r2SCAN+rVV10 run on one adsorbed Co atom on a (100)-oriented Cu substrate compressed by 3% along both in-plane directions finished: ΔE for adatom–surface atom exchange = -0.185 eV
r2SCAN+rVV10 run on single W adatom on the Al(111) surface whose outermost layer is one-quarter Ag (remark: a lower site may have been missed; the adatom is metastable, as it's lower once it enters or rearranges the surface; functionals disagree on its spin; the added element's arrangement is assumed) finished: ΔE for adatom–surface atom exchange = -3.723 eV